| Crystal | Space group | Theory | Computed electronic band gap [eV] |
|---|---|---|---|
| LiTi2I6 | P-1 | DFT-HSE06 | 1.2 |